DFT results

AsBrSn2 (space group Amm2), uniaxial [100] strain of +1.5% by rev-vdW-DF2 -> E(ε) − E(0) 0.633 meV/atom, longitudinal stress in uniaxial tension (+) or compression (−) 0.594 GPa
fcc tin, uniaxial [111] strain of -1.2% by PET-MAD-S 1.6 (machine-learned potential) -> E(ε) − E(0) 0.462 meV/atom, longitudinal stress in uniaxial tension (+) or compression (−) -0.401 GPa
rock-salt TiN (space group Fm-3m), -1% uniaxial strain along [001] by PET-OMat-S (machine-learned potential) -> E(ε) − E(0) 1.466 meV/atom, longitudinal stress in uniaxial tension (+) or compression (−) -4.930 GPa
AlB3N3P (space group Cm), +3% isotropic strain within the (001) plane by GFN1-xTB (tight binding) -> E(ε) − E(0) 16.74 meV/atom, mean biaxial stress (tension positive) 8.282 GPa
ordered Mg0.75Cd0.25O (space group Pm-3m), +2% isotropic strain within the (110) plane by rev-vdW-DF2 -> E(ε) − E(0) 7.655 meV/atom, mean biaxial stress (tension positive) 5.803 GPa
ordered Ge0.75Si0.25 (space group C2/m), -0.8% isotropic strain within the (100) plane by GFN1-xTB (tight binding) -> E(ε) − E(0) 1.449 meV/atom, mean biaxial stress (tension positive) -1.223 GPa
normal spinel magnesium gallate, biaxially strained by +2% in the (001) plane, cell otherwise fixed by PET-OMAD-S (machine-learned potential) -> E(ε) − E(0) 9.044 meV/atom, mean biaxial stress (tension positive) 6.641 GPa
In6P5Sb (space group Cm), +1% uniaxial strain along [100] by PET-OMAD-S (machine-learned potential) -> E(ε) − E(0) 0.431 meV/atom, longitudinal stress in uniaxial tension (+) or compression (−) 0.526 GPa
AgIn (space group C2/m), +3% isotropic strain within the (001) plane by DFT (LDA) (remark: doubtful) -> E(ε) − E(0) 9.189 meV/atom
Al3AsP2 (space group P3m1), uniaxial [0001] strain of -3.6%, laterally clamped by MACE-MPA-0+D3(BJ) (machine-learned potential) -> E(ε) − E(0) 14.93 meV/atom, longitudinal stress in uniaxial tension (+) or compression (−) -6.400 GPa
TiV2 (space group Fd-3m), uniaxial [111] strain of -0.75% by MEAM (force field) -> E(ε) − E(0) 0.462 meV/atom, longitudinal stress in uniaxial tension (+) or compression (−) -1.318 GPa
Ga2LaPt3 (space group P6/mmm), +2% isotropic strain within the (0001) plane by MACE-MPA-0 (machine-learned potential) -> E(ε) − E(0) 9.877 meV/atom, mean biaxial stress (tension positive) 4.043 GPa